Simulation summary

1. BaSr<sub>3</sub>Mg<sub>2</sub>SbAs<sub>3</sub> (Cm): DFT (PBEsol) bulk modulus 39 GPa
2. VNbSiGe (Pmm2): DFT (PBEsol) (remark: without LO-TO splitting) highest zone-center phonon frequency 376 cm⁻¹
3. zinc blende CdTe (F-43m), +3% uniaxial strain along [001]: RS-DDH calculated band gap 1.22 eV [observed: unstrained CdTe (F-43m): band gap 1.5 eV (bulk)]
4. TiZrSSe<sub>3</sub> (P3m1), on the lattice of TiPtSSe3: DFT (r2SCAN) density of states within about 0.2 eV of the Fermi level 0.129 states/eV per atom
5. Ni<sub>5</sub>Al<sub>3</sub> (Im-3m): PBEsol+DMFT largest lasting moment of a d shell in the paramagnet 0.115 μB, largest instantaneous moment of a d shell 1.027 μB, mass enhancement of the quasiparticles 1.356
6. HgIn4Sb4S (R3m): SevenNet-0+D3(BJ) (machine-learned potential) volume 33.4 Å³ per atom
7. Sc<sub>2</sub>AsS (P6<sub>3</sub>/mmc): PET-OMat-S (machine-learned potential) shear modulus (Hill average) 53.95 GPa, Young's modulus (Hill average) 134.9 GPa, elastic constant C11 146.5 GPa, elastic constant C12 52.80 GPa, elastic constant C13 61.68 GPa, elastic constant C33 168.8 GPa
8. Ca<sub>2</sub>AlAsO<sub>6</sub> (Fm-3m): MACE-MPA-0 (machine-learned potential) lowest optical phonon at the zone centre (negative if imaginary) -182.0 cm⁻¹
9. Cs<sub>2</sub>LaAgI<sub>6</sub> (P-3m1): DFT (r2SCAN) volume 46.0 Å³ per atom
10. Ba<sub>2</sub>ZrSnO<sub>6</sub> (Fm-3m): DFT (PBEsol) volume 14.3 Å³ per atom
11. GaAl<sub>2</sub>P<sub>2</sub>Sb (I-4m2): vdW-DF-cx lowest optical phonon at the zone centre (negative if imaginary) 67.81 cm⁻¹
12. Ba<sub>2</sub>Zn<sub>4</sub>Al<sub>2</sub>SiGe (Amm2): DFT (PBEsol) density of states within about 0.4 eV of the Fermi level 0.334 states/eV per atom, shear modulus (Hill average) 38.92 GPa, Young's modulus (Hill average) 95.90 GPa, highest zone-centre vibration of the computed cell 335.3 cm⁻¹, energy of mixing from BaZn2AlGe and BaZn2AlSi in the I4mm structure -1.191 meV/atom, Poisson's ratio (Hill average) 0.232
13. Ca<sub>4</sub>MgTe<sub>2</sub>S<sub>3</sub> (Imm2): DFT (PBEsol) (remark: doubtful: the cell and its end members may not have kept one structure) energy of mixing from Ca4MgS5 and Ca4MgTe5 in the Immm structure 74.06 meV/atom
14. Ni<sub>3</sub>Au<sub>2</sub>Bi (P-6m2): revTPSS density of states within about 0.2 eV of the Fermi level 0.868 states/eV per atom
15. KIrSe<sub>2</sub> (P-3m1): SevenNet-l3i5 (machine-learned potential) elastic constant C44 18.12 GPa, Poisson's ratio (Hill average) 0.317, longitudinal speed of sound in a polycrystal 3.667 km/s, transverse speed of sound in a polycrystal 1.899 km/s, elastic Debye temperature 218.6 K
16. Ba<sub>2</sub>AuBi (Fm-3m): GW (G0W0 from r2SCAN) calculated band gap 0.96 eV